Calculated properties

Sc4C2SSe [P-6m2], Si substituting for C, 1 in 8 by HISS -> electronic DOS in a window of about ±0.4 eV centered on the Fermi energy 0.029 states/eV per atom
Tl3OAt [P63/mmc], neutral At interstitial, 30-atom cell by HSE -> calculated largest gap near EF 0.847 eV, calculated HOMO-LUMO energy gap ΔEHL 0.572 eV, total spin moment per cell 1 μB, maximum atom-resolved spin moment 0.340 μB
cerium palladium antimonide CePdSb [P6₃/mmc, no. 194], (112̄0) surface plane, 9.1 Å slab by PET-OMat-S (machine-learned potential) -> γ_surf 0.8 J/m²
Ti-Mo-Ir compound Ti₄MoIr₃ [I4/mmm, no. 139], (100) surface plane, 4.4 Å slab by r²SCAN -> electronic DOS in a window of about ±0.2 eV centered on the Fermi energy 0.686 states/eV per atom
IrPtTe6 [R-3], (10-10) surface, 9.4 Å film by r²SCAN -> γ_surf 0.5 J/m²
Ta-Ru-Pt compound Ta₂RuPt [I4/mmm, no. 139], (100) surface plane, 6.1 Å slab by HISS+SOC -> calculated VBM–CBM gap 0.0 eV
Ag-Au-Pd-Sn compound AgAuPdSn [P3m1, no. 156], (112̄0) surface plane, 7.7 Å slab by GGA-PBEsol -> γ_surf 0.8 J/m²
ordered In₀.₆Al₀.₄As₀.₂Sb₀.₈ [Imm2, no. 44], V_Al⁰ center (next to 2 As and 2 Sb), 30-atom simulation cell by DD-RSH-CAM (remark: doubtful: the moment doesn't fit the electron count, so bands are partly filled on this k-mesh) -> calculated largest gap near EF 0.352 eV, calculated HOMO-LUMO energy gap ΔEHL 0.000 eV, total spin moment per cell 1.5 μB, maximum atom-resolved spin moment 0.190 μB
Ba₂Pd₆SiP [R3̄m, no. 166], V_Ba⁰ center, vs. pure elements, 30 atoms/cell by r2SCAN+SOC (remark: doubtful: it includes the strain energy of another functional's geometry) -> formation energy E_f 3.5 eV
lanthanum cobalt nickel oxide La₂CoNiO₆ [R3̄, no. 148], (112̄0) surface plane, 5.4 Å slab by HSE12s -> maximum atom-resolved spin moment 1.907 μB
cesium cobalt hydride Cs₃CoH₆ [Fm3̄m, no. 225], V_Cs⁰ center (6-fold site), 30-atom simulation cell by GGA-PBEsol -> calculated largest gap near EF 1.815 eV, calculated HOMO-LUMO energy gap ΔEHL 0.000 eV
tantalum tin selenide TaSnSe₂ [P6₃/mmc, no. 194] by r²SCAN (remark: doubtful) -> electronic DOS in a window of about ±0.2 eV centered on the Fermi energy 0.387 states/eV per atom
potassium sodium phosphide KNa₂P [Pmmn, no. 59], (010) surface plane, 6.4 Å slab by HSE -> E_vac − E_VBM 2.9 eV
copper zirconium sulfide Cu₂ZrS₃, As_S center (next to 2 Cu and 2 Zr) in a sheet, 1 out of 18 by GGA-PBEsol -> calculated largest gap near EF 0.648 eV, calculated HOMO-LUMO energy gap ΔEHL 0.000 eV
monoclinic LaNbO₄, Lu_Nb center, 1 out of 4 by GGA-PBEsol -> substitution energy E_sub 3.6 eV
ordered Sc₀.₅In₀.₅N [C2/c, no. 15], Nᵢ⁰ center, vs. pure elements, 32 atoms/cell by GGA-PBEsol -> formation energy E_f 3.4 eV